First-principles data

Task: estimate the r²SCAN result for strontium niobium molybdenum oxide (Sr$_{2}$NbMoO$_{6}$) in C2.
Answer: net moment 0.0 μB/atom

Task: estimate the PBE result for calcium aluminum thorium oxide (CaAl$_{2}$ThO$_{6}$) in Pmn2$_{1}$.
Answer: net moment 0.0 μB/atom

Q: What does r²SCAN give for strontium niobium fluoride (SrNbF$_{6}$) in Fm$\bar{3}$m (remark: the magnetic order is undecided)?
A: The net moment is 0.0 μB/atom.

Task: estimate the PBE result for cesium potassium lutetium chloride (Cs$_{2}$KLuCl$_{6}$) in Fm$\bar{3}$m.
Answer: net moment 0.0 μB/atom

Q: What does r²SCAN give for bismuth copper fluoride (BiCuF$_{6}$) in P4$_{2}$/m?
A: The net moment is 0.0 μB/atom.

Q: What does r²SCAN give for Fe2Al3Si in Fd-3m?
A: The net moment is 0.0 μB/atom.

Task: estimate the r²SCAN+rVV10 result for RuMoBr6 in P42/m (remark: the magnetic order is undecided).
Answer: net moment 0.2 μB/atom

Task: estimate the PBE result for KCaPS$_{4}$ in P2$_{1}$.
Answer: net moment 0.0 μB/atom

Q: What does r²SCAN give for MgAu$_{2}$Sn$_{3}$ intermetallic in Pn$\bar{3}$m?
A: The net moment is 0.0 μB/atom.

Task: estimate the r²SCAN+U+rVV10 result for rubidium manganese oxide (RbMnO$_{2}$) in Cmcm.
Answer: net moment 0.0 μB/atom

Task: estimate the PBE result for lithium europium phosphide (LiEuP) in P6$_{3}$/mmc.
Answer: net moment 2.3 μB/atom

Task: estimate the r²SCAN+U result for potassium vanadium fluoride (K$_{2}$VF$_{4}$) in I4/mmm.
Answer: net moment 0.0 μB/atom

Task: estimate the r²SCAN result for LiEu2CuSb2 in P-3m1.
Answer: net moment 2.3 μB/atom

Q: What does r²SCAN give for Y3Mg2CoSi3 in Amm2?
A: The net moment is 0.0 μB/atom.

Q: What does r²SCAN+rVV10 give for Na2ZnCl4 in I-42m?
A: The net moment is 0.0 μB/atom.

Q: What does r²SCAN+rVV10 give for CuSe2Cl in I212121?
A: The net moment is 0.0 μB/atom.

Task: estimate the r²SCAN+rVV10 result for BCl3 in P63/m.
Answer: net moment 0.0 μB/atom

Q: What does PBE give for ErRhBe intermetallic in Pnma (remark: 4f moments left out)?
A: The net moment is 0.0 μB/atom.

Task: estimate the r²SCAN+U result for cesium sodium cerium fluoride (Cs$_{5}$Na$_{4}$Ce$_{3}$F$_{18}$) in Cm (remark: the magnetic order is undecided).
Answer: net moment 0.1 μB/atom

Q: What does r²SCAN+rVV10 give for cesium lithium bromide (Cs$_{2}$LiBr$_{3}$) in I$\bar{4}$m2?
A: The net moment is 0.0 μB/atom.

Task: estimate the r²SCAN+rVV10 result for potassium palladium fluoride (K$_{2}$PdF$_{4}$) in C2/m.
Answer: net moment 0.0 μB/atom

Task: estimate the r²SCAN0 result for KLaF4 in Pnma.
Answer: net moment 0.0 μB/atom

Task: estimate the r²SCAN+rVV10 result for InSiTe3 in P-31m.
Answer: net moment 0.0 μB/atom

Task: estimate the r²SCAN result for yttrium gold silicide (YAuSi) in P6$_{3}$/mmc.
Answer: net moment 0.0 μB/atom

Task: estimate the r²SCAN result for Li6Cu2ZnO6 in C2/m.
Answer: net moment 0.0 μB/atom

Task: estimate the r²SCAN result for ScZrNi$_{2}$Sn$_{2}$ intermetallic in R3m.
Answer: net moment 0.0 μB/atom

Q: What does r²SCANh give for beryllium scandium aluminum sulfide (BeScAlS$_{4}$) in P2$_{1}$/c?
A: The net moment is 0.0 μB/atom.

Q: What does PBE give for LiRh4Al8 in I4/mmm?
A: The net moment is 0.0 μB/atom.

Task: estimate the r²SCAN result for yttrium iridium germanide (Y$_{2}$IrGe$_{4}$) in Amm2.
Answer: net moment 0.0 μB/atom

Task: estimate the r²SCAN+rVV10 result for RhAsO$_{4}$ in I4$_{1}$md.
Answer: net moment 0.0 μB/atom

Q: What does r²SCAN give for Li$_{2}$Ir intermetallic in P$\bar{3}$m1?
A: The net moment is 0.0 μB/atom.

Q: What does r²SCAN+U+rVV10 give for Mo3SeBr7 in P3m1?
A: The net moment is 0.0 μB/atom.